Calculated properties

According to SOGGA, HgZn4Te5 in P3m1, No. 156 has a m_h* (harmonic average over directions) of 0.187 m_e. According to r2SCAN+D4, Ba3ZnO4 in R-3c, No. 167 has a m_h* (harmonic average over directions) of 1.078 m_e. According to HSE06, MgCd3SeTe3 in Amm2, No. 38 has a m_h* (harmonic average over directions) of 0.318 m_e. According to SCAN+rVV10, Cs2AuCl in R3m, No. 160 (remark: doubtful) has a m_h* (harmonic average over directions) of 5.298 m_e. According to r2SCAN, Ga4AlAs5 in R3m, No. 160 has a m_h* (harmonic average over directions) of 0.144 m_e. At the SOGGA level, MgHg2S3 in Cc, No. 9 shows a m_h* (harmonic average over directions) of 0.249 m_e. At the PBEsol level, Ga2Al2P3N in R3m, No. 160 (remark: doubtful: the gap is so narrow that the bands may be inverted) shows a m_h* (harmonic average over directions) of 0.237 m_e. At the r2SCAN level, NaSrAs in F-43m, No. 216 (remark: doubtful) shows a m_h* (harmonic average over directions) of 1.281 m_e. At the LMBJ level, LiBaSb in P4/nmm, No. 129 shows a m_h* (harmonic average over directions) of 0.291 m_e. According to PBEsol, Ca2Zn3STe4 in R3m, No. 160 has a m_h* (harmonic average over directions) of 0.319 m_e, a single-crystal elastic constant C11 of 60.97 GPa, a single-crystal elastic constant C12 of 31.37 GPa, a single-crystal elastic constant C13 of 27.33 GPa and a single-crystal elastic constant C33 of 79.13 GPa. According to PBEsol, LuInF4 in C2/c, No. 15 has a m_h* (harmonic average over directions) of 1.120 m_e, a Hill shear modulus of 15.92 GPa, an E_VRH of 36.17 GPa, a Poisson's ratio ν_H in the Hill approximation of 0.136 and a longitudinal wave velocity of the polycrystalline aggregate of 2.586 km/s. At the vdW-DF3-opt2 level, KLiCu2Br4 in I222 shows a m_h* (harmonic average over directions) of 0.966 m_e. According to WC, ZnBiS2Cl in C2/m, No. 12 has a m_h* (harmonic average over directions) of 0.504 m_e. At the PBEsol level, TiSi4C5 in I-4m2, No. 119 (remark: doubtful) shows a m_h* (harmonic average over directions) of 0.619 m_e. At the PBEsol level, Ag3SO4F in P-43m, No. 215 shows a m_h* (harmonic average over directions) of 1.321 m_e, a Hill shear modulus of 3.46 GPa, an E_VRH of 10.22 GPa, a single-crystal elastic constant C11 of 79.67 GPa and a single-crystal elastic constant C12 of 71.72 GPa. According to EV93, ScAl2F9 in P-3m1, No. 164 (remark: doubtful) has a m_h* (harmonic average over directions) of 2.902 m_e. According to PBEsol+SOC, W2Se3Te in P-6m2, No. 187 has a m_h* (harmonic average over directions) of 0.669 m_e. At the LDA level, Ca2HfZrO6 in C2/m shows a m_h* (harmonic average over directions) of 0.921 m_e and an alloy formation enthalpy from the Cmcm parent compounds CaZrO3 and CaHfO3 of 0.523 meV per atom. According to r2SCAN+SOC, Fr2KYBr6 in Fm-3m has a m_h* (harmonic average over directions) of 1.850 m_e. At the r2SCAN+D3(BJ)-ATM level, CaBiO3 in R3, No. 146 shows a m_h* (harmonic average over directions) of 2.153 m_e. At the r2SCAN+D3(BJ)-ATM level, Ca2ThTeS3 in Amm2, No. 38 shows a m_h* (harmonic average over directions) of 0.775 m_e, a maximum zone-centre phonon frequency ω_max of the modelled cell of 272.5 cm⁻¹ and an alloy formation enthalpy from the Cmmm parent compounds Ca2ThTe4 and Ca2ThS4 of 6.433 meV per atom. At the PBEsol level, SrSiAs2 in I-42d shows a m_h* (harmonic average over directions) of 0.234 m_e, a Hill shear modulus of 20.37 GPa, an E_VRH of 53.70 GPa, a single-crystal elastic constant C11 of 115.0 GPa, a single-crystal elastic constant C12 of 48.07 GPa and a single-crystal elastic constant C13 of 31.18 GPa. According to PBEsol, AuBiS2 in R-3m, No. 166 has a m_h* (harmonic average over directions) of 0.552 m_e, a Hill shear modulus of 8.91 GPa, an E_VRH of 25.28 GPa, a single-crystal elastic constant C11 of 53.52 GPa and a single-crystal elastic constant C12 of 33.02 GPa. According to TASK, Cd2Si2P3As in C2, No. 5 has a m_h* (harmonic average over directions) of 0.289 m_e. At the PBEsol level, FrGaO2 in I-42d, No. 122 shows a m_h* (harmonic average over directions) of 2.322 m_e, a Hill shear modulus of 29.83 GPa, an E_VRH of 78.84 GPa, a single-crystal elastic constant C11 of 138.0 GPa and a single-crystal elastic constant C12 of 37.47 GPa. At the r2SCAN level, GaAl6As5P2 in R3m, No. 160 shows a m_h* (harmonic average over directions) of 0.281 m_e. At the LDA level, Ca2ScAuO6 in Fm-3m, No. 225 (remark: doubtful) shows a m_h* (harmonic average over directions) of 1.987 m_e. According to SOGGA, In2GaAl3P6 in P3m1, No. 156 has a m_h* (harmonic average over directions) of 0.321 m_e. According to HSE06, Cs3KAu2As2 in Pm, No. 6 has a m_h* (harmonic average over directions) of 1.348 m_e. At the N12 level, La4Se3S3 in Pmc21 shows a m_h* (harmonic average over directions) of 0.728 m_e and an alloy formation enthalpy from the Pnma parent compounds La2S3 and La2Se3 of 13.09 meV per atom. According to PBEsol, KAg2PTe4 in I-42m has a m_h* (harmonic average over directions) of 0.549 m_e. According to PBEsol, LiNbO3-type MgSiO3 has a m_h* (harmonic average over directions) of 1.759 m_e, a Hill shear modulus of 149.3 GPa, an E_VRH of 369.3 GPa, a single-crystal elastic constant C11 of 475.3 GPa and a single-crystal elastic constant C12 of 158.7 GPa. Experiment gives MgSiO3 (Ca-poor pyroxene) a shear modulus of 76 GPa. Experiment gives MgSiO3 (phase not stated) a Young's modulus of 90 GPa (ceramic).